First-principles data

r²SCAN+rVV10 run on I4/mmm TaNi2(001) on P-1 In4Sn3O12(01-1) (remark: this method failed a lab check: work of separation) finished: ideal work of separation (W_sep) = 2.56 J m-2
r²SCAN+rVV10 run on Pm-3m YMg(110) on Ia-3 Y2O3(110) finished: shortest interatomic distance across the interface = 2.16 Å, interfacial dipole energy = 2.61 eV
r²SCAN run on Cu(Re) alloy at 650 K finished: Gibbs energy of GB segregation = -0.270 eV, GB segregation energy at the energetically preferred site = -0.362 eV, excess volume per solute atom = 4.50 Å3
r²SCAN+rVV10 run on P-3m1 PtSe2(0001) on P-3m1 Ge2Sb2Te5(0001) finished: shortest interatomic distance across the interface = 3.52 Å, interfacial dipole energy = 0.318 eV
HSE06 with spin-orbit coupling where it matters, over all directions run on Mg3Se2S (space group #9) finished: electron band mass = 0.23 m_e
r²SCAN+rVV10 with HSE06 band edges run on Fd-3m Ge(100) covered by I41/a SrZnF4(001) finished: valence-band edge of SrZnF4 above that of Ge = -6.29 eV, conduction-band edge of SrZnF4 above that of Ge = 0.697 eV
r²SCAN+rVV10 with HSE06 band edges run on WTeS on WSeTe finished: conduction-band edge of WTeS above that of WSeTe = -1.12 eV
r²SCAN+rVV10 with HSE06 band edges run on P42/n Hf3Ge(110) on C2/c NdNbO4(010) (remark: this method failed a lab check: a barrier's change between two metals on one substrate; 4f levels left out) finished: n-SBH = 1.19 eV, p-SBH = 3.99 eV
r²SCAN+rVV10 with HSE06 band edges run on F-43m InP(100) covered by P4/nmm CaHBr(001) finished: valence-band edge of CaHBr above that of InP = -2.49 eV, conduction-band edge of CaHBr above that of InP = 1.28 eV
r²SCAN+rVV10 run on Fm-3m TiN(100) on P4/mmm MnAl(001) finished: ideal work of separation (W_sep) = 1.99 J m-2, shortest interatomic distance across the interface = 1.97 Å, contact potential difference V_CPD = -0.918 eV
r²SCAN+rVV10 run on Pb(111) on W2C(111) finished: separation work = 1.95 J m-2, work of adhesion Wad (at most 2γ_metal) = 0.931 J m-2, contact angle θ = 0 degrees, interface distance d_int = 1.86 Å
r²SCAN+rVV10 run on Fm-3m Pt(110) on I4/mmm WSi2(110), coincidence cell 4 finished: ideal work of separation (W_sep) = 4.94 J m-2, shortest interatomic distance across the interface = 2.27 Å, contact potential difference V_CPD = 1.14 eV
r²SCAN+rVV10 run on P-6m2 WC(10-11) on Fm-3m TiN(100), coincidence cell 2 finished: ideal work of separation (W_sep) = 2.66 J m-2, shortest interatomic distance across the interface = 2.16 Å, contact potential difference V_CPD = 1.30 eV
HSE06 + SOC run on MgxZn1−xO (x = 0.125)/Mg0.125Cd0.125Zn0.75O heterostructure, pseudomorphic on GaN(10−10) finished: conduction-band edge of Mg0.125Cd0.125Zn0.75O above that of Mg0.125Zn0.875O = -0.272 eV, calculated band gap Eg of Mg0.125Zn0.875O = 2.74 eV, calculated band gap Eg of Mg0.125Cd0.125Zn0.75O = 2.41 eV
r²SCAN+rVV10 run on P-31c Ti3O(0001) on Fm-3m LaN(100) (remark: this method failed a lab check: work of separation) finished: ideal work of separation (W_sep) = 2.46 J m-2
r²SCAN run on AlTaO4 (space group Pbcn) finished: density ρ = 7.52 g/cc, energy above the lowest-energy combination of other phases = -28 meV per atom, cohesive energy (E_coh) = 7.01 eV atom⁻¹; vs expt.: density = 7.47 g/cm³ (alumotantite)